DFT results

dried amorphous SiO2, with strained, exposed Si and 1.4 free OH per nm², reaction SnCl4 → SnCl3* + Cl*, 1.45 nm² cell, gas at 10 Pa
functional: transition-state theory on rev-vdW-DF2//r²SCAN+rVV10
remark: this method missed its lab check on sticking probabilities; an unconfirmed saddle; one patch of a glass that a learned potential made; the slab has a lower form; with estimated vibrations
log10 of the forward rate constant from the adsorbed state (s⁻¹) at 250 °C: 7.5

amorphous Si3N4 with 4.3 NH2 and 4.3 NH per nm², reaction [C2H3O2]* + Hf(MeCp)2Me(OMe) → Me* + [C2H3O2]Hf(MeCp)2(OMe) (Hf(MeCp)2Me(OMe) = methoxo(methyl)bis(methylcyclopentadienyl)hafnium) at a full inhibitor layer of acetic acid (bound by AcOH + NH2* → C2H3O2* + NH3; 4.3 per nm²), 1.16 nm² cell, gas at 10 Pa
functional: transition-state theory on optB88-vdW//r²SCAN+rVV10
remark: not checked against measurements; an unconfirmed saddle; its edge-sharing tetrahedra may be unusually reactive; one patch of a glass that a learned potential made; the slab has a lower form; with estimated vibrations
log10 of the forward rate constant from the adsorbed state (s⁻¹) at 250 °C: -18.4